First-principles data

non-crystalline Si3N4 with areal densities of 4.3 F and 4.3 NH per square nanometre, tetrakis(dimethylamido)hafnium adsorbed, A = 1.16 nm² per cell by transition-state theory on ωB97M-V//r2SCAN+rVV10 (remark: not checked against measurements; one patch of a glass that a learned potential made; the slab has a lower form) -> molecular desorption activation energy from the local Arrhenius slope at 250 °C 1.38 eV, log10 of the rate coefficient for molecular desorption in s⁻¹ at 150 °C 5.4, log10 of the rate coefficient for molecular desorption in s⁻¹ at 250 °C 8.6, log10 of the rate coefficient for molecular desorption in s⁻¹ at 350 °C 10.7, log10 of the rate coefficient for molecular desorption in s⁻¹ at 450 °C 12.2
amorphous SiO2 with 4.1×10¹⁴ OH/cm², HfCl4 adsorbed on a full inhibitor layer of butylphosphonic acid (bound by BuPO3H2 + OH* → PC4H10O3* + H2O; 3.4 per nm²), A = 1.45 nm² per cell by transition-state theory on ωB97M-V//r2SCAN+rVV10 (remark: not checked against measurements; one patch of a glass that a learned potential made; the slab has a lower form; with estimated vibrations) -> molecular desorption activation energy from the local Arrhenius slope at 250 °C 2.18 eV, log10 of the rate coefficient for molecular desorption in s⁻¹ at 150 °C -8.8, log10 of the rate coefficient for molecular desorption in s⁻¹ at 250 °C -3.8, log10 of the rate coefficient for molecular desorption in s⁻¹ at 350 °C -0.5
amorphous HfO2 with 6.7 OH per nm², tetrakis(dimethylamido)hafnium adsorbed on a full inhibitor layer of chlorotrimethylsilane (bound by SiMe3Cl + H* → SiC3H9* + HCl; 2.5 per nm²), less one molecule per cell,, 1.19 nm² cell by transition-state theory on ωB97M-V//r2SCAN+rVV10 (remark: not checked against measurements; one patch of a glass that a learned potential made; with estimated vibrations) -> molecular desorption activation energy from the local Arrhenius slope at 250 °C 1.08 eV, log10 of the rate coefficient for molecular desorption in s⁻¹ at 150 °C 6.2, log10 of the rate coefficient for molecular desorption in s⁻¹ at 250 °C 8.7, log10 of the rate coefficient for molecular desorption in s⁻¹ at 350 °C 10.3
bare W(110) slab, MoCl5 adsorbed on a full inhibitor layer of trimethoxy(propyl)silane (bound by Si(nPr)(OMe)3 → SiC5H13O2* + CH2O* + ½ H2; 2.0 per nm²), less one molecule per cell,, A = 1.48 nm² per cell by transition-state theory on optB88-vdW//r2SCAN+rVV10 (remark: not checked against measurements; its electronic state is in doubt; the reference layer relaxed to a lower form; with estimated vibrations) -> molecular desorption activation energy from the local Arrhenius slope at 400 °C 6.14 eV, log10 of the rate coefficient for molecular desorption in s⁻¹ at 250 °C -40.5, log10 of the rate coefficient for molecular desorption in s⁻¹ at 400 °C -27.3, log10 of the rate coefficient for molecular desorption in s⁻¹ at 550 °C -18.9
amorphous Al2O3 with 7.2×10¹⁴ OH/cm², butanoic acid adsorbed, A = 1.11 nm² per cell by transition-state theory on optB88-vdW//r2SCAN+rVV10 (remark: not checked against measurements; one patch of a glass that a learned potential made; the slab has a lower form) -> molecular desorption activation energy from the local Arrhenius slope at 250 °C 1.50 eV, log10 of the rate coefficient for molecular desorption in s⁻¹ at 150 °C 0.9, log10 of the rate coefficient for molecular desorption in s⁻¹ at 250 °C 4.3, log10 of the rate coefficient for molecular desorption in s⁻¹ at 350 °C 6.7, log10 of the rate coefficient for molecular desorption in s⁻¹ at 450 °C 8.3
amorphous TiO2 with 4.1×10¹⁴ OH/cm², acetic acid adsorbed, A = 1.46 nm² per cell by transition-state theory on optB88-vdW//r2SCAN+rVV10 (remark: not checked against measurements; one patch of a glass that a learned potential made) -> molecular desorption activation energy from the local Arrhenius slope at 250 °C 1.19 eV, log10 of the rate coefficient for molecular desorption in s⁻¹ at 150 °C 3.9, log10 of the rate coefficient for molecular desorption in s⁻¹ at 250 °C 6.6, log10 of the rate coefficient for molecular desorption in s⁻¹ at 350 °C 8.5, log10 of the rate coefficient for molecular desorption in s⁻¹ at 450 °C 9.8
bare Ru(0001) slab, bis(ethylcyclopentadienyl)ruthenium adsorbed on a full inhibitor layer of benzaldehyde (bound by benzaldehyde → C7H5O* + ½ H2; 2.5 per nm²), A = 1.57 nm² per cell by transition-state theory on rev-vdW-DF2//r2SCAN+rVV10 (remark: not checked against measurements; with estimated vibrations) -> molecular desorption activation energy from the local Arrhenius slope at 250 °C 0.78 eV, log10 of the rate coefficient for molecular desorption in s⁻¹ at 150 °C 8.9, log10 of the rate coefficient for molecular desorption in s⁻¹ at 250 °C 10.7, log10 of the rate coefficient for molecular desorption in s⁻¹ at 350 °C 11.9
bare TiN(100) surface, RuO4 adsorbed on a full inhibitor layer of ethanol (bound by EtOH → C2H5O* + ½ H2; 6.7 per nm²), A = 1.78 nm² per cell by transition-state theory on optB88-vdW//r2SCAN+rVV10 (remark: not checked against measurements; its electronic state is in doubt; the adsorbed precursor is ionized, so this holds only at about one per cell; with estimated vibrations) -> molecular desorption activation energy from the local Arrhenius slope at 250 °C 0.99 eV, log10 of the rate coefficient for molecular desorption in s⁻¹ at 150 °C 3.6, log10 of the rate coefficient for molecular desorption in s⁻¹ at 250 °C 5.9, log10 of the rate coefficient for molecular desorption in s⁻¹ at 350 °C 7.4
bare Cu(111), MoO2Cl2 adsorbed, 0.88 nm² cell by transition-state theory on optB88-vdW//r2SCAN+rVV10 (remark: not checked against measurements) -> molecular desorption activation energy from the local Arrhenius slope at 250 °C 0.83 eV, log10 of the rate coefficient for molecular desorption in s⁻¹ at 150 °C 6.8, log10 of the rate coefficient for molecular desorption in s⁻¹ at 250 °C 8.7, log10 of the rate coefficient for molecular desorption in s⁻¹ at 350 °C 10.0, log10 of the rate coefficient for molecular desorption in s⁻¹ at 450 °C 10.8
bare Mo(110) slab, MoO2Cl2 adsorbed on a full inhibitor layer of aniline (bound by aniline → C6H6N* + ½ H2; 2.6 per nm²), A = 1.54 nm² per cell by transition-state theory on rev-vdW-DF2//r2SCAN+rVV10 (remark: not checked against measurements; the adsorbed precursor is ionized, so this holds only at about one per cell; with estimated vibrations) -> molecular desorption activation energy from the local Arrhenius slope at 400 °C 0.83 eV, log10 of the rate coefficient for molecular desorption in s⁻¹ at 250 °C 8.4, log10 of the rate coefficient for molecular desorption in s⁻¹ at 400 °C 10.2, log10 of the rate coefficient for molecular desorption in s⁻¹ at 550 °C 11.3
hydroxylated monoclinic ZrO2(-111) with 4.5 bridging OH nm⁻², H2O adsorbed on a full inhibitor layer of butanal (bound by butanal + H* → C4H9O*; 3.0 per nm²), A = 1.33 nm² per cell by transition-state theory on HSE06-D3(BJ)//r2SCAN+rVV10 (remark: r2SCAN+rVV10 missed its lab check on layers' densities and losses) -> molecular desorption activation energy from the local Arrhenius slope at 250 °C 1.11 eV, log10 of the rate coefficient for molecular desorption in s⁻¹ at 150 °C 3.6, log10 of the rate coefficient for molecular desorption in s⁻¹ at 250 °C 6.1, log10 of the rate coefficient for molecular desorption in s⁻¹ at 350 °C 7.8, log10 of the rate coefficient for molecular desorption in s⁻¹ at 450 °C 9.0